First-principles data

With r²SCAN, we obtain for Pd5La2 (space group #66) a field gradient Vzz (La) of -9.81 ×10²¹ V/m², a field gradient's asymmetry (La) of 0.91, a quadrupole coupling size (La) of 48.9 MHz and a highest NQR line (La) of 9.53 MHz.
Calculations on W2BiTlO8 (space group #15) with r²SCAN yield a mean Bader charge (Tl) of 0.86 e, a mean Bader charge (Bi) of 2.14 e, a mean Bader charge (W) of 3.07 e and a mean Bader charge (O) of -1.14 e.
With r²SCAN+rVV10, we obtain for MnBa2Te3 (space group #63) an energy above hull of 57 meV/atom, a cohesive energy of 4.13 eV/atom, a density of 5.15 g/cm³ and a formation energy with spin-orbit coupling of -1.553 eV/atom.
Calculations on wurtz-kesterite ZnLi2GeSe4 with r²SCAN yield an electrons per atom (filled shells, Zn 3d) of 10, a band centre from the valence band top (filled shells, Zn 3d) of -6.05 eV, an electrons per atom (filled shells, Ge 4s) of 1.3, a band centre from the valence band top (filled shells, Ge 4s) of -9.27 eV, an electrons per atom (filled shells, Ge 4p) of 2.2 and an electrons per atom (filled shells, Se 4p) of 4.9.